DFT results

crystal, space group, method, superconducting transition temperature from isotropic Eliashberg theory [K]
PtGe2 (platinum digermanide), Pnnm, isotropic Eliashberg theory in PBEsol, 0.3
Sc4ZnAl3, R-3m, isotropic Eliashberg theory in r2SCAN, 0.0
La2PtGe, P21/m, isotropic Eliashberg theory in r2SCAN, 0.0
Er3CuAl3Si2, P-62m, isotropic Eliashberg theory in r2SCAN, 0.3